Computed values

Q: What does transition-state theory on ωB97M-V//r²SCAN+rVV10 give for the reaction O-H* + WF6 → O-WF5* + HF on amorphous SiO2 with 4.1 OH per nm² (1.45 nm² cell, gas at 10 Pa) (remark: r2SCAN+rVV10 missed its lab check on sticking probabilities; one patch of a glass that a learned potential made; the slab has a lower form)?
A: The activation energy for reaction out of the adsorbed state from the Arrhenius equation at 250 °C is 0.55 eV, the log10 k_fwd (k_fwd in s⁻¹, adsorbed reactant) at 250 °C is 5.2, the log10 kr (reverse reaction, kr in s⁻¹) at 250 °C is 11.7 and the log10 of the reaction probability at 250 °C is -6.2.